Q: What does HSE06 hybrid DFT give for ScSnGeSbSe2S3 (space group P3m1) (remark: doubtful: it includes the strain energy of another functional's geometry)?
A: The energy relative to the composition-weighted average of ScSnGeSbSe5 and ScSnGeSbS5 in their P3m1 forms is -7.745 meV/atom.